| Crystal | Case | Functional | Remark | Result |
|---|---|---|---|---|
| Pca2₁ ZrO₂ with 3.12% Ca on cation sites, compensated by vacancies on 1.56% of O sites | 0 GPa, one Zr₃₁CaO₆₃ quasirandom supercell, spatially uniform +P to −P switching, cross-plane oxygen motion through Pbcm | r²SCAN+rVV10 | not checked against measurements | switching barrier Eb 131.4 meV per formula unit; energy of the switched state referenced to the as-built state, dopants staying on the same sites -0.1 meV per formula unit; c-axis spontaneous polarization, half the polarization change on switching 65.4 μC/cm2 |
| wurtzite AlN with In on 16.7% of the cation sites, with the dopants filling adjacent basal planes in turn | stress-free, Al40In8N48 cell, uniform polarization reversal through the layered hexagonal structure | HSE06 on r²SCAN+rVV10 geometries | not checked against measurements | switching barrier Eb 319.8 meV per formula unit |
| polar o-phase (Pca21) Hf₀.₇₅Zr₀.₂₅O₂ containing uncompensated O vacancies at a site concentration of 1.56% | 0 GPa, one Hf₂₄Zr₈O₆₃ quasirandom supercell, lowest of the unconstrained ferroelectric switching paths found, 32 formula units | DFT (r2SCAN) | not checked against measurements; a path that begins at a vacancy wasn't tried | switching barrier Eb 63.1 meV per formula unit |
| Ga,Sc-codoped polar orthorhombic (Pca2_1) Hf₀.₅Zr₀.₅O₂ with Ga on 6.25% and Sc on 6.25% of the cation sites and compensating vacancies on 3.12% of the O sites | fully relaxed at zero stress, one Hf₁₄Zr₁₄Ga₂Sc₂O₆₂ special quasirandom structure, uniform switching path that exchanges the polar and spacer layers | HSE06 on r²SCAN+rVV10 geometries | not checked against measurements; a more distorted form of the stress-free polar phase is lower | switching barrier Eb 57.0 meV per formula unit |
| wurtzite GaN with Sc on 41.7% of the cation sites | (0001) film at -3% biaxial strain, one quasi-random Ga28Sc20N48 cell, lowest unconstrained path found for polarization reversal in 48 formula units | r²SCAN+rVV10 | not checked against measurements | switching barrier Eb 84.4 meV per formula unit |
| magnesium- and silicon-codoped wurtzite GaN, with 25% and 25% of cation sites occupied, respectively | zero pressure, single Ga₂₄Mg₁₂Si₁₂N₄₈ SQS realization, uniform (no nucleation or domain walls) switching through the layered hexagonal structure | r²SCAN+rVV10 | not checked against measurements | switching barrier Eb 405.6 meV per formula unit; energy of the switched state referenced to the as-built state, dopants staying on the same sites 19.0 meV per formula unit; c-axis spontaneous polarization, half the polarization change on switching 133.7 μC/cm2 |
| hexagonal wurtzite Al₀.₆₇Sc₀.₃₃N having Be on 6.25% of its cation sites and compensating vacancies on 2.08% of its N sites | 0 GPa, one Al₂₉Sc₁₆Be₃N₄₇ quasirandom supercell, lowest of the unconstrained ferroelectric switching paths found, 48 formula units | DFT (r2SCAN) | not checked against measurements | switching barrier Eb 52.4 meV per formula unit |
| o-HfO₂ (Pca2₁, polar) | (011)-oriented film under -1% epitaxial (biaxial) strain, coherent switching by the shift-across (SA) path through Pbcm | r²SCAN+rVV10 | not checked against measurements | switching barrier Eb 168.5 meV per formula unit; c-axis spontaneous polarization, half the polarization change on switching 67.2 μC/cm2; out-of-plane component of the spontaneous polarization (Ps) 47.9 μC/cm2 |